Formula & Space group & System & Method & Remark & Result \\
\hline
Ag₃AuS₂ & No. 72 & - & PET-OMAD-S (machine-learned potential) & doubtful: it relaxed to a cell whose proportions differ from the given one's by over 8% & formation energy per atom -0.02 eV per atom \\
Al & Fm-3m & Ta substituting for Al, 6.25% Ta & r²SCAN+SOC & - & DOS within ~0.4 eV of EF 0.417 states/eV per atom \\